Computed values

## Ru(0001), with a quarter layer of O in hcp hollows (2×2), surface Ru atom (bonded to 9 Ru, and to N of the adsorbate; 1.1 Å below the adsorbate-free surface's top heavy atom) beside intact adsorbed HNEtMe, coverage 0.99 per nm²
r2SCAN on r2SCAN+rVV10 geometries results
ground-state q_Bader(Ru): 0.13 e
atoms-in-molecules (AIM) charge on Ru with the core vacancy present and its charge counted: -0.17 e